{"compound": "bare Ru(0001)", "system": "Cl atom (bonded to 3 Ru of the surface) of reacted AlCl3 (split into AlCl2 (on Ru) and Cl (on Ru)), coverage 0.99 per nm²", "method": "r²SCAN on r²SCAN+rVV10 geometries", "remark": "other products may be lower", "Bader charge of Cl (ground state) [e]": -0.46, "Bader charge of Cl (with the core hole, counting its charge) [e]": -0.02, "adsorbate's gain of Bader electrons with the core hole (which overstates the charge transfer)": 0.60}
{"compound": "(2×2) phase of fcc-site O on Ir(111) at 1/4 ML coverage", "system": "Cl atom (in ClGe; bonded to Ge) of reacted GeCl4 (split into ClGe (on Ir) and 3 × Cl (on Ir)), 0.98 nm⁻² coverage", "method": "r²SCAN on r²SCAN+rVV10 geometries", "remark": "other products may be lower", "Bader charge of Cl (ground state) [e]": -0.41, "Bader charge of Cl (with the core hole, counting its charge) [e]": 0.09, "adsorbate's gain of Bader electrons with the core hole (which overstates the charge transfer)": 0.86}
{"compound": "bare RuAl(110)", "system": "Cl atom (bonded to Al and 2 Ru of the surface) of reacted SiHCl3 (split into Cl2Si (on Ru), H (on Ru) and Cl (on Al and Ru)), coverage 1.00 per nm²", "method": "r²SCAN on r²SCAN+rVV10 geometries", "remark": "other products may be lower", "Bader charge of Cl (ground state) [e]": -0.60, "Bader charge of Cl (with the core hole, counting its charge) [e]": -0.10, "adsorbate's gain of Bader electrons with the core hole (which overstates the charge transfer)": 0.57}
{"compound": "β-Si3N4(0001) with 6.0 NH2 and 6.0 NH per nm²", "system": "Cl atom (in Cl5Si2; bonded to Si; one of 5 alike) of the adsorbed product of the step N-H* + Si2Cl6 → N-Si(SiCl3)Cl2* + HCl (SiCl3 = trichlorosilyl), coverage 0.67 per nm²", "method": "r²SCAN on r²SCAN+rVV10 geometries", "remark": "the product may have lower forms", "Bader charge of Cl (ground state) [e]": -0.73, "Bader charge of Cl (with the core hole, counting its charge) [e]": 0.03, "adsorbate's gain of Bader electrons with the core hole (which overstates the charge transfer)": 0.13, "range of the initial-state Cl 2p3/2 shifts over the like atoms (highest less lowest) [eV]": 0.43}
{"compound": "bare (110)-oriented molybdenum surface", "system": "Cl atom (bonded to 3 Mo of the surface; one of 3 alike) of reacted SiCl4 (split into ClSi (on Mo) and 3 × Cl (on Mo)), 0.89 nm⁻² coverage", "method": "r²SCAN on r²SCAN+rVV10 geometries", "remark": "other products may be lower", "Bader charge of Cl (ground state) [e]": -0.62, "Bader charge of Cl (with the core hole, counting its charge) [e]": -0.10, "adsorbate's gain of Bader electrons with the core hole (which overstates the charge transfer)": 0.57, "range of the initial-state Cl 2p3/2 shifts over the like atoms (highest less lowest) [eV]": 0.08}
{"compound": "dimerized Si(100) (2×1) with a monolayer of Cl, one on each dimer atom", "system": "surface Cl atom (bonded to Hf of the adsorbate; 3.2 Å above the adsorbate-free surface's top heavy atom) beside reacted HfI4 (split into ClHfI3 (with Cl from the slab, with no bond to the surface) and I (on Si)), 0.85 nm⁻² coverage", "method": "r²SCAN on r²SCAN+rVV10 geometries", "remark": "other products may be lower", "Bader charge of Cl (ground state) [e]": -0.58, "Bader charge of Cl (with the core hole, counting its charge) [e]": 0.09}
{"compound": "bare (111)-oriented copper surface", "system": "Cl atom (bonded to Hf, and to Cu of the surface) of intact adsorbed HfCp2Cl2, 1.14 nm⁻² coverage", "method": "r²SCAN on r²SCAN+rVV10 geometries", "Bader charge of Cl (ground state) [e]": -0.65, "Bader charge of Cl (with the core hole, counting its charge) [e]": -0.04, "adsorbate's gain of Bader electrons with the core hole (which overstates the charge transfer)": 0.47}
{"compound": "bare (100)-oriented germanium surface with asymmetric dimers in a primitive (2×2) pattern", "system": "Cl atom (in ClMoO2; bonded to Mo) of the adsorbed product of the step MoO2Cl2 → MoO2Cl* + Cl*, 0.78 nm⁻² coverage", "method": "r²SCAN on r²SCAN+rVV10 geometries", "remark": "the product may have lower forms", "Bader charge of Cl (ground state) [e]": -0.48}